{"compound": "ordered Sr0.5Ca0.5PdIn2", "space_group": "Amm2", "method": "DFT (r2SCAN)", "ρλ figure of merit along the worst transport axis [×10⁻¹⁶ Ω m²]": 23.9}
{"compound": "intermetallic Sc4Zn2Al5", "space_group": "P2/m", "method": "DFT (r2SCAN)", "average volume per atom [Å^3/atom]": 18.4}
{"compound": "NaLiTeF6", "space_group": "P42nm", "method": "DFT (r2SCAN)", "E(VB) − E(VB−1) [eV]": 0.00}
{"compound": "intermetallic BaIn4", "space_group": "P-1", "method": "DFT (r2SCAN)", "principal component of the electric field gradient at the barium site [×10²¹ V/m²]": 1.88, "EFG asymmetry parameter η at the Ba site": 0.27, "magnitude of C_Q(Ba) [MHz]": 10.7, "highest Ba NQR frequency [MHz]": 5.44}